DFT results

With r²SCAN, we obtain for a (010)-oriented surface of Ag₃PS₄ (silver tetrathiophosphate) in Pmn2₁ (outermost layer 2 S, subsurface 2 Ag) a half the trace of the surface stress tensor (tensile positive) of 0.2 N/m.

With r²SCAN, we obtain for Nb₂BN(001) surface in Cmcm (outermost layer Nb₂BN, subsurface Nb₂BN) a half the trace of the surface stress tensor (tensile positive) of 1.0 N/m.

Calculations on a (110)-oriented surface of silver copper tantalum telluride Ag₂CuTaTe₄ in P4̄2m (outermost layer a half layer of Ag₂Te₂, subsurface CuTaTe₂) with r2SCAN+rVV10 yield a half the trace of the surface stress tensor (tensile positive) of 0.2 N/m.

With r²SCAN, we obtain for V₄SiSb₂(100) surface in I4/mcm (outermost layer a half layer of Sb, subsurface V, a half layer of Sb and V) a half the trace of the surface stress tensor (tensile positive) of 1.4 N/m.